First-principles data

At the r2SCAN+rVV10 level, zincblende aluminium antimonide (uniaxially strained by +0.8% along [110]) shows a total energy per atom referenced to zero strain of 0.484 meV/atom and a uniaxial stress σ (positive in tension) of 0.667 GPa.

According to GGA-PBE, rhombohedral ordered Mg0.5Zn0.5Se (R3m, #160) (uniaxially strained by +3% along [0001]) has a total energy per atom referenced to zero strain of 5.227 meV/atom and a uniaxial stress σ (positive in tension) of 2.242 GPa.

At the GGA-PBEsol level, orthorhombic lanthanum dititanate (Cmc21, #36) ((010) biaxial strain, ε = -1.5%) shows a total energy per atom referenced to zero strain of 6.727 meV/atom and a mean in-plane normal stress in the tension-positive convention of -5.963 GPa.

At the SevenNet-l3i5 (machine-learned potential) level, tetragonal Sr3FeWO7 (I4mm, #107) (applied [001]–[110] shear of +3.6%) shows a total energy per atom referenced to zero strain of 2.872 meV/atom and a shear stress of 1.795 GPa.

At the GGA-PBEsol level, tetragonal ordered Hf0.5Zr0.5O2 (P-4m2, #115) ((001) biaxial strain, ε = -0.8%) shows a total energy per atom referenced to zero strain of 2.844 meV/atom and a mean in-plane normal stress in the tension-positive convention of -4.871 GPa.

At the GGA-PBE level, Na2CO3 (C2/m) (+2.4% biaxial strain in the (001) plane) shows a total energy per atom referenced to zero strain of 4.089 meV/atom and a mean in-plane normal stress in the tension-positive convention of 2.430 GPa.

According to WC, hexagonal Ba2H3NO6 (P-62m, #189) ((0001) biaxial strain, ε = +1.2%) has a total energy per atom referenced to zero strain of 1.199 meV/atom and a mean in-plane normal stress in the tension-positive convention of 1.243 GPa.

At the MACE-MPA-0 (machine-learned potential) level, hexagonal NaMg14V (P-6m2, #187) ((0001) biaxial strain, ε = +1.6%) shows a total energy per atom referenced to zero strain of 2.569 meV/atom and a mean in-plane normal stress in the tension-positive convention of 1.086 GPa.

According to DFT-LDA, tetragonal Co3Ni3Cd2C2 (P4mm, #99) ((110) biaxial strain, ε = +1%) (remark: doubtful) has a total energy per atom referenced to zero strain of 2.660 meV/atom and a mean in-plane normal stress in the tension-positive convention of 3.817 GPa.

At the SevenNet-0 (machine-learned potential) level, orthorhombic IrMoO5 (Amm2, #38) ((001) biaxial strain, ε = -0.8%) shows a total energy per atom referenced to zero strain of 2.294 meV/atom and a mean in-plane normal stress in the tension-positive convention of -3.428 GPa.

According to PET-OMAD-S (machine-learned potential), monoclinic LaYLu2O6 (Pm, #6) (uniaxially strained by -2% along [100]) has a total energy per atom referenced to zero strain of 1.435 meV/atom and a uniaxial stress σ (positive in tension) of -1.814 GPa.

At the PET-OMat-S (machine-learned potential) level, cubic LaAlO3 (Pm-3m) (-2% uniaxial strain along [001]) shows a total energy per atom referenced to zero strain of 3.772 meV/atom and a uniaxial stress σ (positive in tension) of -5.521 GPa.

According to r²SCAN, tetragonal ordered W0.5Mo0.5O3 (P4cc, #103) ((001) biaxial strain, ε = +1%) (remark: doubtful: it includes the strain energy of another functional's geometry) has a total energy per atom referenced to zero strain of 1.918 meV/atom.

According to GGA-PBE, SrSnO3 (Imma) (+1.5% biaxial strain in the (001) plane, other dimensions held) has a total energy per atom referenced to zero strain of 5.526 meV/atom and a mean in-plane normal stress in the tension-positive convention of 4.391 GPa.

At the EAM (force field) level, monoclinic Co2Ni3CuAl6 (Cm, #8) (uniaxially strained by -1.5% along [001]) shows a total energy per atom referenced to zero strain of 0.631 meV/atom and a uniaxial stress σ (positive in tension) of -1.146 GPa.

At the MACE-MPA-0 (machine-learned potential) level, LaFe4P12 (Im-3) (+2.25% biaxial strain in the (001) plane, other dimensions held) shows a total energy per atom referenced to zero strain of 18.02 meV/atom and a mean in-plane normal stress in the tension-positive convention of 8.582 GPa.